{"formula": "TaCoPtAl5", "sg": "Pmm2", "xc": "HSE06 hybrid DFT", "elastic Debye temperature [K]": 431.4}
{"formula": "LaCoC₂", "sg": "P4/nmm", "xc": "revTPSS", "density of states within about 0.2 eV of the Fermi level [states/eV per atom]": 0.280}
{"formula": "MgMnSi", "sg": "P4/nmm", "case": "uniaxial strain ε = +2.4% along [001]", "xc": "r2SCAN meta-GGA", "net moment [μB per atom]": 0.82}
{"formula": "ScYSe₃", "sg": "P2₁/m", "xc": "r2SCAN meta-GGA", "lowest optical phonon at the zone centre (negative if imaginary) [cm⁻¹]": 46.26, "mean electronic relative permittivity": 6.921, "long-wavelength refractive index (mean over directions)": 2.631}
{"formula": "TiSnS₄", "sg": "P2/m", "xc": "PET-MAD-S 1.6 (machine-learned potential)", "remark": "doubtful: it includes the strain energy of another functional's geometry", "energy of formation [eV per atom]": -0.99}
{"formula": "Sc₂In₂P₃F₃", "sg": "C2", "case": "uniaxial strain ε = +3% along [010]", "xc": "HSE06 hybrid DFT", "longest distance from P to its first shell of neighbours [Å]": 2.726, "mean transverse strain [%]": -1.239}
{"formula": "Ruddlesden–Popper Sr₃V₂O₇", "sg": "I4/mmm", "xc": "SOGGA11", "remark": "doubtful: it includes the strain energy of another functional's geometry", "energy of formation [eV per atom]": -2.29}
{"formula": "Sc2Si4O11", "sg": "P-1", "case": "-1.6% uniaxial strain along [100]", "xc": "r2SCAN+rVV10", "mean electron mass [electron masses]": 1.37}